Calculated properties

r2SCAN meta-GGA predicts that brittle cleavage parallel to the (111) crystallographic plane of lithium fluoride [No. 225] (complementary Li- and F-terminated surfaces, initial interplanar distance 1.15 Å at the cleavage plane) has a rigid-body separation energy E_sep at a crack opening of 1.1 Å of 3.719 J/m2, a rigid-body separation energy E_sep at a crack opening of 1.4 Å of 5.115 J/m2, a rigid-body separation energy E_sep at a crack opening of 1.9 Å of 7.152 J/m2, a rigid-body separation energy E_sep at a crack opening of 2.6 Å of 8.492 J/m2 and a rigid-body separation energy E_sep at a crack opening of 3.6 Å of 9.156 J/m2.
r2SCAN meta-GGA predicts that cleavage on the (100) plane of Rh2Si [Pnma] (Co2Si-type structure, axes b < a < c, cut between atomic planes 0.72 Å apart, with Rh outermost on both sides) has a rigid-body separation energy E_sep at a crack opening of 0.15 Å of 0.138 J/m2, a rigid-body separation energy E_sep at a crack opening of 0.3 Å of 0.461 J/m2, a rigid-body separation energy E_sep at a crack opening of 0.45 Å of 0.874 J/m2, a rigid-body separation energy E_sep at a crack opening of 0.6 Å of 1.318 J/m2, a rigid-body separation energy E_sep at a crack opening of 0.8 Å of 1.905 J/m2 and a rigid-body separation energy E_sep at a crack opening of 1.05 Å of 2.576 J/m2.
r2SCAN meta-GGA gives brittle cleavage on a (111) plane containing an interstitial hydrogen layer in carbon [No. 227] (36.48 H atoms/nm² (2 per primitive in-plane cell), charge-neutral supercell, cleaved between atomic layers 1.54 Å apart) (remark: the guests by themselves already part the crystal) a rigid-body separation energy E_sep at a crack opening of 0.25 Å of 0.001 J/m2, a rigid-body separation energy E_sep at a crack opening of 0.45 Å of 0.005 J/m2, a rigid-body separation energy E_sep at a crack opening of 0.65 Å of 0.011 J/m2, a rigid-body separation energy E_sep at a crack opening of 0.9 Å of 0.017 J/m2, a rigid-body separation energy E_sep at a crack opening of 1.4 Å of 0.027 J/m2 and a rigid-body separation energy E_sep at a crack opening of 2.2 Å of 0.033 J/m2.
r2SCAN meta-GGA predicts that brittle cleavage parallel to the (10-10) crystallographic plane of cadmium selenide [No. 186] (wurtzite, cleaved across the 2.50 Å interlayer spacing, mixed Cd/Se termination on both faces) has a rigid-body separation energy E_sep at a crack opening of 1.05 Å of 0.698 J/m2, a rigid-body separation energy E_sep at a crack opening of 1.4 Å of 0.870 J/m2, a rigid-body separation energy E_sep at a crack opening of 1.9 Å of 1.017 J/m2, a rigid-body separation energy E_sep at a crack opening of 2.6 Å of 1.113 J/m2, a rigid-body separation energy E_sep at a crack opening of 3.6 Å of 1.157 J/m2 and an ideal work of separation (rigid, fully separated) of 1.176 J/m2.
r2SCAN meta-GGA predicts that cleavage along a (001) plane doped with V at Mo sites in molybdenum disilicide [No. 139] (C11b structure, 2.44 V per nm² or 1 per 4 primitive cells of the plane, charge-neutral cell, cleaved between atomic planes 1.33 Å apart, Si-terminated on both sides) has a rigid-body separation energy E_sep at a crack opening of 0.25 Å of 0.389 J/m2, a rigid-body separation energy E_sep at a crack opening of 0.45 Å of 1.005 J/m2, a rigid-body separation energy E_sep at a crack opening of 0.58 Å of 1.450 J/m2, a rigid-body separation energy E_sep at a crack opening of 0.65 Å of 1.691 J/m2, a rigid-body separation energy E_sep at a crack opening of 0.9 Å of 2.513 J/m2 and a rigid-body separation energy E_sep at a crack opening of 1.4 Å of 3.777 J/m2.
r2SCAN meta-GGA gives brittle cleavage parallel to the (10-10) crystallographic plane of zirconium [No. 194] (cut across the 1.87 Å interlayer gap) (remark: r2SCAN probably overstates the clean faces' magnetism) a rigid-body separation energy E_sep at a crack opening of 1.4 Å of 2.004 J/m2, a rigid-body separation energy E_sep at a crack opening of 1.9 Å of 2.615 J/m2, a rigid-body separation energy E_sep at a crack opening of 2.6 Å of 3.160 J/m2, a rigid-body separation energy E_sep at a crack opening of 3.6 Å of 3.494 J/m2 and an ideal work of separation (rigid, fully separated) of 3.617 J/m2.
r2SCAN meta-GGA gives brittle cleavage parallel to the (101) crystallographic plane of tantalum trialuminide [No. 139] (D022 structure, cut plane spacing 0.87 Å, both fracture faces Al-terminated) (remark: r2SCAN probably overstates the clean faces' magnetism) a rigid-body separation energy E_sep at a crack opening of 1.05 Å of 2.385 J/m2, a rigid-body separation energy E_sep at a crack opening of 1.4 Å of 3.127 J/m2, a rigid-body separation energy E_sep at a crack opening of 1.9 Å of 3.816 J/m2, a rigid-body separation energy E_sep at a crack opening of 2.6 Å of 4.317 J/m2, a rigid-body separation energy E_sep at a crack opening of 3.6 Å of 4.570 J/m2 and an ideal work of separation (rigid, fully separated) of 4.685 J/m2.
r2SCAN meta-GGA gives cleavage along a (10-10) plane doped with Al at Ga sites in gallium nitride [No. 186] (hexagonal wurtzite, aluminum sheet concentration 1.51 atoms per nm² or 1 for every 4 primitive 2D cells, uncharged cell, split between atomic planes spaced 1.84 Å, each surface exposing both Ga and N) a rigid-body separation energy E_sep at a crack opening of 0.25 Å of 0.495 J/m2, a rigid-body separation energy E_sep at a crack opening of 0.45 Å of 1.216 J/m2, a rigid-body separation energy E_sep at a crack opening of 0.65 Å of 1.953 J/m2, a rigid-body separation energy E_sep at a crack opening of 0.9 Å of 2.766 J/m2, a rigid-body separation energy E_sep at a crack opening of 1.4 Å of 3.859 J/m2 and a rigid-body separation energy E_sep at a crack opening of 2.2 Å of 4.576 J/m2.
DFT (PBEsol) predicts that brittle cleavage parallel to the (001) crystallographic plane of iron platinum [No. 123] (L10, fracture between atomic planes spaced 1.86 Å apart, exposing Fe on one face and Pt on the other) has a rigid-body separation energy E_sep at a crack opening of 1.4 Å of 3.806 J/m2, a rigid-body separation energy E_sep at a crack opening of 1.9 Å of 4.557 J/m2, a rigid-body separation energy E_sep at a crack opening of 2.6 Å of 5.031 J/m2, a rigid-body separation energy E_sep at a crack opening of 3.6 Å of 5.211 J/m2 and an ideal work of separation (rigid, fully separated) of 5.253 J/m2.
r2SCAN meta-GGA predicts that cleavage on the (001) plane of TiGe2 [Fddd] (C54 structure, axes b < a < c, cut between atomic planes 2.19 Å apart, with Ti and Ge outermost on both sides) has a rigid-body separation energy E_sep at a crack opening of 0.15 Å of 0.128 J/m2, a rigid-body separation energy E_sep at a crack opening of 0.3 Å of 0.437 J/m2, a rigid-body separation energy E_sep at a crack opening of 0.45 Å of 0.836 J/m2, a rigid-body separation energy E_sep at a crack opening of 0.6 Å of 1.260 J/m2, a rigid-body separation energy E_sep at a crack opening of 0.8 Å of 1.792 J/m2 and a rigid-body separation energy E_sep at a crack opening of 1.05 Å of 2.315 J/m2.
r2SCAN meta-GGA predicts that brittle cleavage parallel to the (210) crystallographic plane of cobalt disilicide [No. 225] (fluorite structure, cleaved between atomic planes 0.59 Å apart, one face Co-terminated and the other Si-terminated) (remark: r2SCAN probably overstates the clean faces' magnetism) has a rigid-body separation energy E_sep at a crack opening of 0.15 Å of 0.145 J/m2, a rigid-body separation energy E_sep at a crack opening of 0.3 Å of 0.488 J/m2, a rigid-body separation energy E_sep at a crack opening of 0.45 Å of 0.925 J/m2, a rigid-body separation energy E_sep at a crack opening of 0.52 Å of 1.139 J/m2, a rigid-body separation energy E_sep at a crack opening of 0.6 Å of 1.385 J/m2 and a rigid-body separation energy E_sep at a crack opening of 0.8 Å of 1.974 J/m2.
r2SCAN meta-GGA gives brittle cleavage parallel to the (211) crystallographic plane of calcium oxide [No. 225] (calcium and oxygen in the top layer of each fracture surface, split between planes spaced 0.98 Å apart) a rigid-body separation energy E_sep at a crack opening of 1.4 Å of 3.444 J/m2, a rigid-body separation energy E_sep at a crack opening of 1.9 Å of 4.513 J/m2, a rigid-body separation energy E_sep at a crack opening of 2.6 Å of 5.468 J/m2, a rigid-body separation energy E_sep at a crack opening of 3.6 Å of 6.102 J/m2 and an ideal work of separation (rigid, fully separated) of 6.330 J/m2.
DFT (PBEsol) gives cleavage on the (11-20) plane of Co [P63/mmc] (cut between atomic planes 1.23 Å apart) a rigid-body separation energy E_sep at a crack opening of 1.05 Å of 3.182 J/m2, a rigid-body separation energy E_sep at a crack opening of 1.4 Å of 4.079 J/m2, a rigid-body separation energy E_sep at a crack opening of 1.9 Å of 4.977 J/m2, a rigid-body separation energy E_sep at a crack opening of 2.6 Å of 5.664 J/m2, a rigid-body separation energy E_sep at a crack opening of 3.6 Å of 6.005 J/m2 and an ideal work of separation (rigid, fully separated) of 6.089 J/m2.